We ran r²SCAN+rVV10 on ordered Sn0.125Ge0.125Si0.75 [Cm] and found that its mixing energy relative to SnSi3 and GeSi3 in the C2/m structure is -0.341 meV atom⁻¹.